Simulation summary

At the rev-vdW-DF2 level, SiCl2CH3* dissociation into CH3* and SiCl2* on Mo(110) (remark: not checked against measurements) shows a reaction energy relative to isolated adsorbed species, without coadsorbate interactions of 0.00 eV. According to optB88-vdW//rev-vdW-DF2, the reaction Al(CH3)2BrCl* → Al(CH3)2Cl* + Br* on Al-terminated γ-TiAl(110) (remark: the same calculation in rev-vdW-DF2 missed its lab check) has an activation barrier relative to the adsorbed reactant of 0.54 eV.